At the DFT-r2SCAN level, the (101) surface of BaPd2Au4 (space group I4/mmm) (12.9 Å film) shows a γ_surf of 1.0 J/m^2.
According to DFT (LDA), the (100) face of TiAlN (space group No. 119) (film thickness 4.2 Å) (remark: doubtful: it includes the strain energy of another functional's geometry) has a γ_surf of 1.6 J/m^2.
At the DFT-PBEsol level, the (110) face of CuAuSn (space group No. 216) (film thickness 4.3 Å) shows a γ_surf of 0.9 J/m^2.
At the SevenNet-l3i5 (machine-learned potential) level, the (110) face of La3Cu (space group No. 123) (film thickness 12.8 Å) shows a γ_surf of 0.4 J/m^2.
At the DFT (LDA) level, the (101) face of Ti5Te4 (space group No. 87) (film thickness 10.3 Å) (remark: doubtful: it includes the strain energy of another functional's geometry) shows a γ_surf of 1.4 J/m^2.
According to r2SCAN+D3(BJ)-ATM, the (110) face of Ca5Pd4Ag (space group No. 123) (film thickness 9.9 Å) (remark: doubtful: it includes the strain energy of another functional's geometry) has a γ_surf of 0.9 J/m^2.
According to DFT-PBEsol, the (100) face of TaMoO4 (space group No. 65) (film thickness 3.5 Å) has a γ_surf of 1.2 J/m^2.
At the DFT-PBEsol level, the (11-20) face of MgCdSSe (space group No. 156) (film thickness 10.4 Å) shows a γ_surf of 0.4 J/m^2.
At the MACE-MPA-0 (machine-learned potential) level, the (110) face of BaSr4Ca8 (space group No. 12) (film thickness 10.3 Å) shows a γ_surf of 0.4 J/m^2.
At the DFT-PBEsol level, the (010) surface of Sr2HfBiO6 (space group P21/c) (11.9 Å film) shows a γ_surf of 0.7 J/m^2.
At the vdW-DF2 level, the (11-20) face of FrScSe2 (space group No. 194) (film thickness 4.0 Å) (remark: doubtful: it includes the strain energy of another functional's geometry) shows a γ_surf of 0.2 J/m^2.
At the PET-OMAD-S (machine-learned potential) level, the (001) face of ZrTiSn (space group No. 129) (film thickness 7.7 Å) shows a γ_surf of 1.1 J/m^2.
According to DFT-HSE06, the (001) surface of Hf2NiC (space group Cmcm) (5.1 Å film) (remark: doubtful: it includes the strain energy of another functional's geometry) has a γ_surf of 2.8 J/m^2.
At the MACE-MPA-0 (machine-learned potential) level, the (100) face of MoRh2Cu (space group No. 139) (film thickness 5.8 Å) shows a γ_surf of 2.3 J/m^2.
According to HISS, the (001) surface of SrTcO3 (space group C2/m) (12.3 Å film) (remark: doubtful: it includes the strain energy of another functional's geometry) has a γ_surf of 1.1 J/m^2.
According to PET-OMat-S (machine-learned potential), the (010) face of Ti4TaMn (space group No. 12) (film thickness 6.6 Å) has a γ_surf of 1.9 J/m^2.
According to DFT-HSE06, the (010) face of AgCuAu2Sn2 (space group No. 67) (film thickness 13.3 Å) (remark: doubtful: it includes the strain energy of another functional's geometry) has a γ_surf of 0.7 J/m^2.
According to DFT-r2SCAN, the (110) face of wolframite-type ScNbO4 (space group No. 13) (film thickness 7.3 Å) has a γ_surf of 1.4 J/m^2.
At the optB86b-vdW level, the (010) face of SnGeBi2Se5 (space group No. 8) (film thickness 11.6 Å) (remark: doubtful: it includes the strain energy of another functional's geometry) shows a γ_surf of 0.3 J/m^2.
At the PET-OMat-S (machine-learned potential) level, the (10-10) face of Hf3Zr3AuSb2 (space group No. 189) (film thickness 13.3 Å) shows a γ_surf of 1.5 J/m^2.
According to DFT-HSE06, the (010) face of ScPdAg (space group No. 63) (film thickness 13.7 Å) (remark: doubtful: it includes the strain energy of another functional's geometry) has a γ_surf of 1.7 J/m^2.
At the HISS level, the (101) face of Nb2Pt (space group No. 140) (film thickness 10.0 Å) (remark: doubtful: it includes the strain energy of another functional's geometry) shows a γ_surf of 2.8 J/m^2.
At the HISS level, the (100) face of Sn4GeSe5 (space group No. 79) (film thickness 13.9 Å) (remark: doubtful: it includes the strain energy of another functional's geometry) shows a γ_surf of 0.2 J/m^2.
According to DFT-r2SCAN, the (101) face of V4CrIr5 (space group No. 123) (film thickness 10.7 Å) has a γ_surf of 2.9 J/m^2.
According to EAM (force field), the (100) face of FePdNi (space group No. 107) (film thickness 6.5 Å) has a γ_surf of 1.8 J/m^2.
According to MS1, the (11-20) surface of Rb2LiRhBr6 (space group P-3m1) (14.5 Å film) (remark: doubtful: it includes the strain energy of another functional's geometry) has a γ_surf of 0.1 J/m^2.
At the DFT-PBEsol level, the (100) face of RbSrCl2Br (space group No. 127) (film thickness 7.6 Å) shows a γ_surf of 0.2 J/m^2.
At the r2SCAN-L level, the (100) face of Rh3BSn (space group No. 140) (film thickness 11.4 Å) (remark: doubtful: it includes the strain energy of another functional's geometry) shows a γ_surf of 1.5 J/m^2.
According to DFT-r2SCAN, the (101) face of HfPd4Zn5 (space group No. 123) (film thickness 12.1 Å) has a γ_surf of 1.7 J/m^2.
According to DFT-PBEsol, the (110) face of ZrGeO4 (space group No. 141) (film thickness 9.5 Å) has a γ_surf of 1.1 J/m^2.
According to DFT-r2SCAN, the (100) face of HfAgGe2 (space group No. 129) (film thickness 3.8 Å) has a γ_surf of 1.3 J/m^2.
According to DFT-PBEsol, the (10-10) surface of NbCoP (space group P-62m) (5.2 Å film) has a γ_surf of 2.9 J/m^2.